Calculated properties

crystal & space group & method & ΔEf [eV/atom] \\
\hline
TaW2N3 & R32 & DFT-r2SCAN & -0.56 \\